Calculated properties

PBEsol run on Ba3Mg2CdO6 in C2 finished: ⟨ε∞⟩ = 3.943, direction-averaged n(0) = 1.986
PBEsol run on OsPSb in Pmn2_1 (remark: without LO-TO splitting) finished: highest optical phonon frequency at Γ = 460 cm-1
LDA run on RbCsSc2Se4 in P-6m2 finished: Debye temperature from elastic wave velocities = 269.1 K
MACE-MPA-0 (machine-learned potential) run on Li2NaInCl6 in R3 finished: single-crystal elastic constant C44 = 8.98 GPa, Poisson's ratio νH in the Hill approximation = 0.283, polycrystalline longitudinal elastic wave velocity vl = 3.707 km s⁻¹, polycrystalline shear wave velocity = 2.040 km s⁻¹, Debye temperature from elastic wave velocities = 238.5 K